DFT results

Calculations on ferroelectric sodium nitrite with r2SCAN+rVV10 yield a calculated density of 2.27 g/cc and an E_coh of 3.88 eV atom⁻¹. When it is measured, the density is 2.168 g/cm³ (β, 298 K).
Calculations on orthorhombic Pd5P (Cmcm) with r2SCAN yield a calculated density of 10.68 g/cc, an E_hull (compound itself excluded from the hull) of 40 meV atom⁻¹, an E_coh of 4.31 eV atom⁻¹ and a N(E_F) of 0.44 per eV per atom.